Calculated properties

[Ru(HO2)(H2O)5]3+ in water, octahedral, triplet, ligand bound by 1 O, protonated at O; ligand, in any protonation state: peroxide
functional: B3LYP-D4/C-PCM with no outer waters
remark: a structure keeps a stray imaginary mode; a ligand is largely a radical, so the oxidation state is only formal
bond length from Ru to the ligand's O: 1.934 Å
shortest bond length from Ru to water: 2.014 Å
longest bond length from Ru to water: 2.086 Å

[RuO(O2)(OH)2(H2O)] species in an aqueous medium, trigonal bipyramidal, triplet, ligand bound by 1 O; ligand, in any protonation state: peroxide
functional: B3LYP-D4/C-PCM with no outer waters
remark: a ligand is largely a radical, so the oxidation state is only formal
bond length from Ru to the ligand's O: 2.017 Å
bond length from Ru to oxo: 1.688 Å
bond length from Ru to hydroxide: 1.872 Å
bond length from Ru to water: 2.166 Å

aqueous [Ru(HO2)(OH)(H2O)4]⁺, octahedral, doublet, ligand bound by 1 O, protonated at O; ligand, in any protonation state: peroxide
functional: B3LYP-D4/C-PCM with no outer waters
bond length from Ru to the ligand's O: 1.914 Å
bond length from Ru to hydroxide: 1.940 Å
shortest bond length from Ru to water: 2.106 Å
longest bond length from Ru to water: 2.158 Å

[Ru(NO3)(OH)(H2O)4]⁺ dissolved in water, octahedral, doublet, ligand bound by 1 O; ligand, in any protonation state: nitrate
functional: B3LYP-D4/C-PCM with no outer waters
remark: a structure keeps a stray imaginary mode
bond length from Ru to the ligand's O: 2.108 Å
bond length from Ru to hydroxide: 1.917 Å
shortest bond length from Ru to water: 2.062 Å
longest bond length from Ru to water: 2.109 Å